Compound & System & Functional & Remark & Result \\
\hline
bond scission of adsorbed AlH$_{2}$Cl that gives AlHCl* and H* on molybdenum (110) & - & RPBE//rev-vdW-DF2 & - & E$_{a}$ from the adsorbed reactant 0.03 eV; TS energy vs. gas-phase reactant -2.55 eV \\
reaction RuCp2* → Ru(cyclo[CCHCHCHCH])(Cp)* + H* on Ru(0001) precovered with 7.5 H per nm² & 1.59 nm² surface supercell & optB88-vdW//rev-vdW-DF2 & the same calculation in rev-vdW-DF2 missed its lab check on clean surfaces' barriers & E$_{a}$ from the adsorbed reactant 0.25 eV; coverage-induced shift of the transition-state energy from its clean-surface value, both relative to the gas phase 0.01 eV \\
decomposition of adsorbed CHCHO to adsorbed HCO and adsorbed CH on the Rh(211) surface & - & rev-vdW-DF2 & this method missed its lab check & E$_{a}$ from the adsorbed reactant 0.83 eV \\